## cubic perovskite BaFeO₃, substitutional Sb impurity at the Fe site, substituted fraction x = 1/7
r2SCAN+rVV10 results
remark: doubtful: it includes the strain energy of another functional's geometry
substitution energy: -1.3 eV

## tetragonal WIr₂In (P4/mmm, no. 123), substitutional Pb impurity at the In site, substituted fraction x = 1/8
r2SCAN+SOC results
density of states within about 0.4 eV of the Fermi level: 0.473 states/eV per atom

## orthorhombic Sn₂Ge₃SiN₈ (Imm2, no. 44), substitutional C impurity at the Ge site (4-fold site), substituted fraction x = 1/6
DFT-r2SCAN results
remark: doubtful: two programs disagree under PBEsol
lattice constant c: 8.525 Å
mean distance from the doped site to its 4 nearest neighbours: 1.899 Å
change in volume per atom: 1.058 %

## tetragonal Sn₆SiO₈ (I4̄m2, no. 119), substitutional Zr impurity at the Sn site, substituted fraction x = 1/12
DFT-r2SCAN results
remark: doubtful
net spin moment of the cell: 0.446 μB
largest spin moment on one atom: 0.037 μB